crystal & case & theory & remark & result \\
\hline
gas-phase ligand exchange Co(acac)2 + Si2H6 → CoH(acac) + CH3C(O)CHC(CH3)OSiH2SiH3 & acac: acetylacetonate & transition-state theory with Eckart tunneling on ωB97M-V//ωB97X-D3(BJ) & not checked against measurements & log10 of the reaction probability per collision (100 °C, high-pressure limit) -19.3; log10 of the reaction probability per collision (200 °C, high-pressure limit) -14.8; log10 of the reaction probability per collision (300 °C, high-pressure limit) -12.5; log10 of the reaction probability per collision (400 °C, high-pressure limit) -11.3 \\
gas-phase protonolysis Ta(N(CH₃)₂)5 + H₂O₂ → Ta(N(CH₃)₂)4(OOH) + HN(CH₃)₂ & - & transition-state theory with Eckart tunneling on ωB97M-V//ωB97X-D3(BJ) & this method missed its lab check on rates; part of the path wasn't followed, so the barrier may be higher; overstated, as the saddle lies below the reactants & log10 of the reaction probability per collision (100 °C, high-pressure limit) -1.1; log10 of the reaction probability per collision (200 °C, high-pressure limit) -2.1; log10 of the reaction probability per collision (300 °C, high-pressure limit) -2.8; log10 of the reaction probability per collision (400 °C, high-pressure limit) -3.2 \\
MoCl₄ + GeH₄ → MoHCl₃ + GeH₃Cl (gas-phase ligand exchange) & - & transition-state theory with Eckart tunneling on ωB97M-V//ωB97X-D3(BJ) & not checked against measurements & log10 of the reaction probability per collision (100 °C, high-pressure limit) -18.6; log10 of the reaction probability per collision (200 °C, high-pressure limit) -15.4; log10 of the reaction probability per collision (300 °C, high-pressure limit) -13.3; log10 of the reaction probability per collision (400 °C, high-pressure limit) -11.8 \\
GeH₄ + BCl₃ → GeH₃Cl + BHCl₂ (gas-phase ligand exchange) & - & transition-state theory with Eckart tunneling on ωB97M-V//ωB97X-D3(BJ) & not checked against measurements & log10 of the reaction probability per collision (100 °C, high-pressure limit) -18.6; log10 of the reaction probability per collision (200 °C, high-pressure limit) -15.4; log10 of the reaction probability per collision (300 °C, high-pressure limit) -13.3; log10 of the reaction probability per collision (400 °C, high-pressure limit) -11.8 \\
gas-phase reaction HfCl4 + SiH3OSiOSiH3 → Hf(SiCl(OSiH3)2)Cl3 & second reactant: a molecular model of a twofold Si, which is a silylene; surface modeled: silica & transition-state theory with Eckart tunneling on ωB97M-V//ωB97X-D3(BJ) & not checked against measurements; overstated, as the saddle lies below the reactants & log10 of the reaction probability per collision (100 °C, high-pressure limit) -1.4; log10 of the reaction probability per collision (200 °C, high-pressure limit) -2.3; log10 of the reaction probability per collision (300 °C, high-pressure limit) -2.9 \\
gas-phase reaction TaBr₂Cl₃ + HCl → TaBrCl₄ + HBr & - & transition-state theory with Eckart tunneling on ωB97M-V//ωB97X-D3(BJ) & this method missed its lab check on rates & log10 of the reaction probability per collision (100 °C, high-pressure limit) -7.0; log10 of the reaction probability per collision (200 °C, high-pressure limit) -6.4; log10 of the reaction probability per collision (300 °C, high-pressure limit) -6.0; log10 of the reaction probability per collision (400 °C, high-pressure limit) -5.7 \\
gas-phase reaction Ru(cymene) + C6H5OH → RuH(OC6H5)(cymene) & second reactant: a molecular model of a phenolic hydroxyl; surface modeled: an oxidised carbon mask, or a resist; cymene: p-cymene & transition-state theory with Eckart tunneling on ωB97M-V//ωB97X-D3(BJ) (ωB97X-V for some structures) & not checked against measurements; another of the model's groups binds in the highest saddle, which may lie too low; needs a change of spin, so may be far slower; another path, which needs no crossing of spins, may set the rate; overstated, as the saddle lies below the reactants & log10 of the reaction probability per collision (100 °C, singlet path, high-pressure limit) -0.4; log10 of the reaction probability per collision (200 °C, singlet path, high-pressure limit) -1.8; log10 of the reaction probability per collision (300 °C, singlet path, high-pressure limit) -2.8; log10 of the reaction probability per collision (400 °C, singlet path, high-pressure limit) -3.6 \\
gas-phase protolysis Ni(CH2CHCH2)Cp + CH3CH2OH → Ni(CH2CHCH2)(CH3CH2O) + CpH & - & transition-state theory with Eckart tunneling on ωB97M-V//ωB97X-D3(BJ) & this method missed its lab check on rates & log10 of the reaction probability per collision (100 °C, high-pressure limit) -17.9; log10 of the reaction probability per collision (200 °C, high-pressure limit) -14.9; log10 of the reaction probability per collision (300 °C, high-pressure limit) -13.2; log10 of the reaction probability per collision (400 °C, high-pressure limit) -12.0 \\
the gas-phase silylation Pt(CH3)2(cod) + SiH2Cl2 → Pt(SiHCl2)(CH3)(cod) + CH4 & cod: 1,5-cyclooctadiene & transition-state theory with Eckart tunneling on ωB97M-V//ωB97X-D3(BJ) & not checked against measurements & log10 of the reaction probability per collision (100 °C, high-pressure limit) -13.1; log10 of the reaction probability per collision (200 °C, high-pressure limit) -11.7; log10 of the reaction probability per collision (300 °C, high-pressure limit) -10.8; log10 of the reaction probability per collision (400 °C, high-pressure limit) -10.2 \\
gas-phase reaction TaBr₅ + CH₃SH → Ta(CH₃S)Br₄ + HBr & - & transition-state theory with Eckart tunneling on ωB97M-V//ωB97X-D3(BJ) & this method missed its lab check on rates & log10 of the reaction probability per collision (100 °C, high-pressure limit) -8.5; log10 of the reaction probability per collision (200 °C, high-pressure limit) -7.8; log10 of the reaction probability per collision (300 °C, high-pressure limit) -7.4; log10 of the reaction probability per collision (400 °C, high-pressure limit) -7.0 \\
the gas-phase ligand exchange W((CH3)3CN)2(N(CH3)2)2 + SiH2Cl2 → W((CH3)3CN)2(N(CH3)2)Cl + SiH2ClN(CH3)2 & - & transition-state theory with Eckart tunneling on ωB97M-V//ωB97X-D3(BJ) & not checked against measurements; overstated, as the saddle lies below the reactants & log10 of the reaction probability per collision (100 °C, high-pressure limit) -8.9; log10 of the reaction probability per collision (200 °C, high-pressure limit) -8.7; log10 of the reaction probability per collision (300 °C, high-pressure limit) -8.5; log10 of the reaction probability per collision (400 °C, high-pressure limit) -8.4 \\
gas-phase abstraction Ti(CH3)2Cp2 + NH2 → Ti(CH2)(CH3)Cp2 + NH3 & - & transition-state theory with Eckart tunneling on ωB97M-V//ωB97X-D3(BJ) & not checked against measurements & log10 of the reaction probability per collision (100 °C, high-pressure limit) -6.3; log10 of the reaction probability per collision (200 °C, high-pressure limit) -5.9; log10 of the reaction probability per collision (300 °C, high-pressure limit) -5.6; log10 of the reaction probability per collision (400 °C, high-pressure limit) -5.4 \\
Rh(acac)(cod) + SiH₂Cl₂ → Rh(SiHCl₂)(cod) + Hacac (gas phase) & Hacac: acetylacetone (enol), acac: acetylacetonate, cod: 1,5-cyclooctadiene & transition-state theory with Eckart tunneling on ωB97M-V//ωB97X-D3(BJ) & not checked against measurements & log10 of the reaction probability per collision (100 °C, high-pressure limit) -15.1; log10 of the reaction probability per collision (200 °C, high-pressure limit) -13.1; log10 of the reaction probability per collision (300 °C, high-pressure limit) -11.7; log10 of the reaction probability per collision (400 °C, high-pressure limit) -10.7 \\
gas-phase oxidative-addition pathway from MoCl₄ + GeH₄ to MoH(GeH₃)Cl₄ & - & transition-state theory with Eckart tunneling on ωB97M-V//ωB97X-D3(BJ) & this method missed its lab check on rates; part of the path wasn't followed, so the barrier may be higher; needs a change of spin, so may be far slower; may be far slower at low pressure; a path in another spin may be far faster & log10 of the reaction probability per collision (100 °C, singlet path, high-pressure limit) -23.8; log10 of the reaction probability per collision (200 °C, singlet path, high-pressure limit) -19.6; log10 of the reaction probability per collision (300 °C, singlet path, high-pressure limit) -16.9; log10 of the reaction probability per collision (400 °C, singlet path, high-pressure limit) -14.9 \\
gas-phase protolysis Pt(CH3)2(cod) + H2O2 → Pt(CH3)(OOH)(cod) + CH4 & cod: 1,5-cyclooctadiene & transition-state theory with Eckart tunneling on ωB97M-V//ωB97X-D3(BJ) & this method missed its lab check on rates & log10 of the reaction probability per collision (100 °C, high-pressure limit) -20.3; log10 of the reaction probability per collision (200 °C, high-pressure limit) -17.3; log10 of the reaction probability per collision (300 °C, high-pressure limit) -15.2; log10 of the reaction probability per collision (400 °C, high-pressure limit) -13.7 \\
gas-phase ligand exchange Pt(CH3)3Cp + SiH3N(CH3)2 → Pt(N(CH3)2)(CH3)2Cp + SiH3CH3 & - & transition-state theory with Eckart tunneling on ωB97M-V//ωB97X-D3(BJ) & not checked against measurements & log10 of the reaction probability per collision (100 °C, high-pressure limit) -33.9; log10 of the reaction probability per collision (200 °C, high-pressure limit) -28.4; log10 of the reaction probability per collision (300 °C, high-pressure limit) -24.7; log10 of the reaction probability per collision (400 °C, high-pressure limit) -22.2 \\
gas-phase reaction RuCp2 + Si(OH)(OSiH3)3 → RuCp(OH) + Si(OSiH3)3(cyclo[CHCHCHCHCH]) & second reactant: a molecular model of a lone silanol; surface modeled: silica & transition-state theory with Eckart tunneling on ωB97M-V//ωB97X-D3(BJ) & not checked against measurements; another of the model's groups binds in the highest saddle, which may lie too low & log10 of the reaction probability per collision (100 °C, high-pressure limit) -48.0; log10 of the reaction probability per collision (200 °C, high-pressure limit) -37.8; log10 of the reaction probability per collision (300 °C, high-pressure limit) -32.2; log10 of the reaction probability per collision (400 °C, high-pressure limit) -28.4 \\
Ir(hfac)(CO)₂ + AlCl₃ → IrCl(CO)₂ + Al(hfac)Cl₂ (gas phase) & hfac: hexafluoroacetylacetonate & transition-state theory with Eckart tunneling on ωB97M-V//ωB97X-D3(BJ) & not checked against measurements; overstated, as the saddle lies below the reactants & log10 of the reaction probability per collision (100 °C, high-pressure limit) 0.0; log10 of the reaction probability per collision (200 °C, high-pressure limit) -0.5; log10 of the reaction probability per collision (300 °C, high-pressure limit) -1.5; log10 of the reaction probability per collision (400 °C, high-pressure limit) -2.3 \\
W(CH₃)₃F₃ + Al(CH₃)₃ → W(CH₃)₄F₂ + Al(CH₃)₂F (gas-phase ligand exchange) & - & transition-state theory with Eckart tunneling on ωB97M-V//ωB97X-D3(BJ) & not checked against measurements; overstated, as the saddle lies below the reactants & log10 of the reaction probability per collision (100 °C, high-pressure limit) -0.8; log10 of the reaction probability per collision (200 °C, high-pressure limit) -2.0; log10 of the reaction probability per collision (300 °C, high-pressure limit) -2.8; log10 of the reaction probability per collision (400 °C, high-pressure limit) -3.4 \\
protolytic cleavage of a ligand from PtCl₂(CO)₂ by (CH₃)₂NNH₂ yielding Pt(CH₃N(CH₃)NH)Cl(CO)₂ and HCl in the gas phase & - & transition-state theory with Eckart tunneling on ωB97M-V//ωB97X-D3(BJ) & this method missed its lab check on rates & log10 of the reaction probability per collision (100 °C, high-pressure limit) -26.6; log10 of the reaction probability per collision (200 °C, high-pressure limit) -22.3; log10 of the reaction probability per collision (300 °C, high-pressure limit) -19.5; log10 of the reaction probability per collision (400 °C, high-pressure limit) -17.6 \\
gas-phase reaction W(NH₂)₂Cl₄ + NH₃ → W(NH₂)₃Cl₃ + HCl & - & transition-state theory with Eckart tunneling on ωB97M-V//ωB97X-D3(BJ) & this method missed its lab check on rates & log10 of the reaction probability per collision (100 °C, high-pressure limit) -8.0; log10 of the reaction probability per collision (200 °C, high-pressure limit) -7.3; log10 of the reaction probability per collision (300 °C, high-pressure limit) -6.8; log10 of the reaction probability per collision (400 °C, high-pressure limit) -6.5 \\
gas-phase protolysis PtH2(MeCp)(CH3) + H2 → PtH3(MeCp) + CH4 & - & transition-state theory with Eckart tunneling on ωB97M-V//ωB97X-D3(BJ) & this method missed its lab check on rates; part of the path wasn't followed, so the barrier may be higher & log10 of the reaction probability per collision (100 °C, high-pressure limit) -29.9; log10 of the reaction probability per collision (200 °C, high-pressure limit) -24.3; log10 of the reaction probability per collision (300 °C, high-pressure limit) -20.6; log10 of the reaction probability per collision (400 °C, high-pressure limit) -17.9 \\
RhCl(PF₃)₂ + SiHCl₃ → Rh(SiCl₃)(PF₃)₂ + HCl (silylation, gas phase) & - & transition-state theory with Eckart tunneling on ωB97M-V//ωB97X-D3(BJ) & not checked against measurements; overstated, as the saddle lies below the reactants & log10 of the reaction probability per collision (100 °C, high-pressure limit) -5.2; log10 of the reaction probability per collision (200 °C, high-pressure limit) -5.3; log10 of the reaction probability per collision (300 °C, high-pressure limit) -5.4; log10 of the reaction probability per collision (400 °C, high-pressure limit) -5.4 \\
the gas-phase abstraction Sb(N(CH3)2)3 + NH2 → Sb(CH3NCH2)(N(CH3)2)2 + NH3 & - & transition-state theory with Eckart tunneling on ωB97M-V//ωB97X-D3(BJ) & - & log10 of the reaction probability per collision (100 °C, high-pressure limit) -5.8; log10 of the reaction probability per collision (200 °C, high-pressure limit) -5.4; log10 of the reaction probability per collision (300 °C, high-pressure limit) -5.2; log10 of the reaction probability per collision (400 °C, high-pressure limit) -5.0 \\
gas-phase oxidative-addition pathway from RuCl₄ + HI to RuHCl₄I & - & transition-state theory with Eckart tunneling on ωB97M-V//ωB97X-D3(BJ) & this method missed its lab check on rates; a ground state's spin is unsure; spin-contaminated; needs a change of spin, so may be far slower; a far lower saddle may exist; may be far slower at low pressure; a path in another spin may be far faster & log10 of the reaction probability per collision (100 °C, triplet path, high-pressure limit) -23.1; log10 of the reaction probability per collision (200 °C, triplet path, high-pressure limit) -18.8; log10 of the reaction probability per collision (300 °C, triplet path, high-pressure limit) -16.0; log10 of the reaction probability per collision (400 °C, triplet path, high-pressure limit) -13.9 \\
gas-phase protolysis Ti(CH3)(NH2)Cp2 + NH3 → Ti(NH2)2Cp2 + CH4 & - & transition-state theory with Eckart tunneling on ωB97M-V//ωB97X-D3(BJ) & this method missed its lab check on rates & log10 of the reaction probability per collision (100 °C, high-pressure limit) -26.6; log10 of the reaction probability per collision (200 °C, high-pressure limit) -21.8; log10 of the reaction probability per collision (300 °C, high-pressure limit) -18.7; log10 of the reaction probability per collision (400 °C, high-pressure limit) -16.4 \\
formation of CH₃N(CH₃)SiH₂SiH₂Cl from SiH₃N(CH₃)₂ and SiHCl via gas-phase insertion & - & transition-state theory with Eckart tunneling on ωB97M-V//ωB97X-D3(BJ) & this method missed its lab check on rates; overstated, as the saddle lies below the reactants; may be far slower at low pressure & log10 of the reaction probability per collision (100 °C, high-pressure limit) -2.8; log10 of the reaction probability per collision (200 °C, high-pressure limit) -3.5; log10 of the reaction probability per collision (300 °C, high-pressure limit) -3.9; log10 of the reaction probability per collision (400 °C, high-pressure limit) -4.1 \\